Computed values

crystal  case  method  remark  result
the aqueous oxidation of the Si-Si bond of Si(OH)3-Si(SiH3)3 (a cluster model of silicon) by peracetic acid  3 further explicit waters, etchant at 1 mol/L, multistep oxidation  ωB97M-V/SMD//B3LYP-D4  this method missed its lab check  electronic part (gas phase) of the Gibbs activation barrier at 25 °C 17.4 kJ mol⁻¹; continuum solvation term of the activation Gibbs energy ΔG‡ at 25 °C -13.6 kJ mol⁻¹; ΔZPE term of the free-energy barrier ΔG‡ at 25 °C 5.4 kJ mol⁻¹; ΔH‡_thermal (25 °C, excl. ZPE) -2.6 kJ mol⁻¹; entropic contribution (−TΔS‡) to the Gibbs free energy of activation at 25 °C 61.8 kJ mol⁻¹
GeH2(SiH3)–SiH3 + H2O (aqueous Ge–Si cleavage, SiGe cluster model)  model with 4 extra explicit waters, reacting directly in pure water without forming an adduct  ωB97M-V/SMD//B3LYP-D4  this method missed its lab check; a structure keeps a stray imaginary mode; ωB97M-V's barriers for Ge and SiGe are far above those from measured etch rates  electronic part (gas phase) of the Gibbs activation barrier at 25 °C 248.4 kJ mol⁻¹; continuum solvation term of the activation Gibbs energy ΔG‡ at 25 °C -89.5 kJ mol⁻¹; ΔZPE term of the free-energy barrier ΔG‡ at 25 °C -4.8 kJ mol⁻¹; ΔH‡_thermal (25 °C, excl. ZPE) 3.9 kJ mol⁻¹; entropic contribution (−TΔS‡) to the Gibbs free energy of activation at 25 °C 38.9 kJ mol⁻¹
the aqueous cleavage of the Si-Si bond of SiH2(SiH3)-SiH3 (a cluster model of silicon) by HF  4 further explicit waters, etchant at 1 mol/L, direct path with no adduct  ωB97M-V/SMD//B3LYP-D4  this method missed its lab check  electronic part (gas phase) of the Gibbs activation barrier at 25 °C 109.5 kJ mol⁻¹; continuum solvation term of the activation Gibbs energy ΔG‡ at 25 °C -48.2 kJ mol⁻¹; ΔZPE term of the free-energy barrier ΔG‡ at 25 °C -3.1 kJ mol⁻¹; ΔH‡_thermal (25 °C, excl. ZPE) 2.1 kJ mol⁻¹; entropic contribution (−TΔS‡) to the Gibbs free energy of activation at 25 °C 46.9 kJ mol⁻¹
aqueous H2O2 oxidizing the Si-Si bond of the silicon model cluster SiH3-SiH3  etchant 1 mol dm⁻³, 1 additional explicit solvent water, single-step oxidation  ωB97M-V/SMD//B3LYP-D4  this method missed its lab check  electronic part (gas phase) of the Gibbs activation barrier at 25 °C 131.2 kJ mol⁻¹; continuum solvation term of the activation Gibbs energy ΔG‡ at 25 °C -40.5 kJ mol⁻¹; ΔZPE term of the free-energy barrier ΔG‡ at 25 °C 0.1 kJ mol⁻¹; ΔH‡_thermal (25 °C, excl. ZPE) -1.5 kJ mol⁻¹; entropic contribution (−TΔS‡) to the Gibbs free energy of activation at 25 °C 46.0 kJ mol⁻¹
the aqueous cleavage of the Si-Ge bond of SiH2(GeH3)-GeH3 (a cluster model of SiGe) by OH⁻  4 further explicit waters, etchant at 1 mol/L, associative path  ωB97M-V/SMD//B3LYP-D4  this method missed its lab check; ωB97M-V's barriers for Ge and SiGe are far above those from measured etch rates  electronic part (gas phase) of the Gibbs activation barrier at 25 °C -56.8 kJ mol⁻¹; continuum solvation term of the activation Gibbs energy ΔG‡ at 25 °C 44.3 kJ mol⁻¹; ΔZPE term of the free-energy barrier ΔG‡ at 25 °C 9.5 kJ mol⁻¹; ΔH‡_thermal (25 °C, excl. ZPE) -0.8 kJ mol⁻¹; entropic contribution (−TΔS‡) to the Gibbs free energy of activation at 25 °C 54.9 kJ mol⁻¹
water attack on the SiN_x model cluster SiF3-N(SiH3)2 in the aqueous phase with rupture of the Si–N bond  4 additional explicit water molecules, pure water, associative mechanism  ωB97M-V/SMD//B3LYP-D4  this method missed its lab check; ωB97M-V's Si-N barriers are far below those from measured etch rates  electronic part (gas phase) of the Gibbs activation barrier at 25 °C 5.3 kJ mol⁻¹; continuum solvation term of the activation Gibbs energy ΔG‡ at 25 °C -37.9 kJ mol⁻¹; ΔZPE term of the free-energy barrier ΔG‡ at 25 °C 5.1 kJ mol⁻¹; ΔH‡_thermal (25 °C, excl. ZPE) -5.2 kJ mol⁻¹; entropic contribution (−TΔS‡) to the Gibbs free energy of activation at 25 °C 64.5 kJ mol⁻¹
Ge-Si bond breaking by F⁻(aq) in SiGe modeled as a Ge(OH)F2-SiH3 cluster  3 extra explicit H2O, [etchant] = 1 M, associative pathway  ωB97M-V/SMD//B3LYP-D4  this method missed its lab check; ωB97M-V's barriers for Ge and SiGe are far above those from measured etch rates  electronic part (gas phase) of the Gibbs activation barrier at 25 °C 183.5 kJ mol⁻¹; continuum solvation term of the activation Gibbs energy ΔG‡ at 25 °C -21.3 kJ mol⁻¹; ΔZPE term of the free-energy barrier ΔG‡ at 25 °C -11.9 kJ mol⁻¹; ΔH‡_thermal (25 °C, excl. ZPE) -3.7 kJ mol⁻¹; entropic contribution (−TΔS‡) to the Gibbs free energy of activation at 25 °C 8.1 kJ mol⁻¹
Si–Si bond scission by OH⁻ in water for the silicon model cluster Si(SiH3)F2–SiH3  1 M etchant, no further explicit water, associative path  ωB97M-V/SMD//B3LYP-D4  this method missed its lab check; with so few waters the barrier may be far off  electronic part (gas phase) of the Gibbs activation barrier at 25 °C 22.3 kJ mol⁻¹; continuum solvation term of the activation Gibbs energy ΔG‡ at 25 °C 16.6 kJ mol⁻¹; ΔZPE term of the free-energy barrier ΔG‡ at 25 °C -4.5 kJ mol⁻¹; ΔH‡_thermal (25 °C, excl. ZPE) -1.1 kJ mol⁻¹; entropic contribution (−TΔS‡) to the Gibbs free energy of activation at 25 °C 0.8 kJ mol⁻¹
Ge-O bond breaking by acid hydrolysis (H3O⁺, aqueous) in the Ge(OH)3-OGe(OH)3 cluster model of GeO2  6 extra explicit H2O, [etchant] = 1 M, associative pathway  ωB97M-V/SMD//B3LYP-D4  this method missed its lab check; probably too high, as the hydronium must stay beside the bond  electronic part (gas phase) of the Gibbs activation barrier at 25 °C -59.3 kJ mol⁻¹; continuum solvation term of the activation Gibbs energy ΔG‡ at 25 °C 29.9 kJ mol⁻¹; ΔZPE term of the free-energy barrier ΔG‡ at 25 °C 6.9 kJ mol⁻¹; ΔH‡_thermal (25 °C, excl. ZPE) -5.5 kJ mol⁻¹; entropic contribution (−TΔS‡) to the Gibbs free energy of activation at 25 °C 69.7 kJ mol⁻¹
Si–H bond scission by F⁻(aq) in the silicon model cluster SiH(SiH3)(OH)–H  3 extra explicit H2O, [etchant] = 1 M, associative pathway  ωB97M-V/SMD//B3LYP-D4  this method missed its lab check  electronic part (gas phase) of the Gibbs activation barrier at 25 °C -54.0 kJ mol⁻¹; continuum solvation term of the activation Gibbs energy ΔG‡ at 25 °C 78.5 kJ mol⁻¹; ΔZPE term of the free-energy barrier ΔG‡ at 25 °C 1.2 kJ mol⁻¹; ΔH‡_thermal (25 °C, excl. ZPE) -5.7 kJ mol⁻¹; entropic contribution (−TΔS‡) to the Gibbs free energy of activation at 25 °C 64.9 kJ mol⁻¹
the aqueous cleavage of the Si-Si bond of SiH(SiH3)2-SiH3 (a cluster model of silicon) by OH⁻  3 further explicit waters, etchant at 1 mol/L, associative path  ωB97M-V/SMD//B3LYP-D4  this method missed its lab check  electronic part (gas phase) of the Gibbs activation barrier at 25 °C -84.8 kJ mol⁻¹; ΔZPE term of the free-energy barrier ΔG‡ at 25 °C 10.7 kJ mol⁻¹; ΔH‡_thermal (25 °C, excl. ZPE) -0.9 kJ mol⁻¹
cleavage of the Ga–O bond by the oxygen atom of NH2OH in a Ga(OH)2(H2O)-OGa(OH)2(H2O) cluster representing Ga2O3 in water  3 extra explicit H2O, [etchant] = 1 M, incoming ligand coordinates to the metal first  ωB97M-V/SMD//B3LYP-D4  this method missed its lab check; the metal has fewer neighbors than in many solids, so may react far more easily than its film; the metal may hold too few waters; ωB97M-V's barriers on metals are below measured ones; forms with a further bridge, which can be much lower, were left out  electronic part (gas phase) of the Gibbs activation barrier at 25 °C 30.8 kJ mol⁻¹; continuum solvation term of the activation Gibbs energy ΔG‡ at 25 °C 0.7 kJ mol⁻¹; ΔZPE term of the free-energy barrier ΔG‡ at 25 °C -3.3 kJ mol⁻¹; ΔH‡_thermal (25 °C, excl. ZPE) -2.0 kJ mol⁻¹; entropic contribution (−TΔS‡) to the Gibbs free energy of activation at 25 °C 3.7 kJ mol⁻¹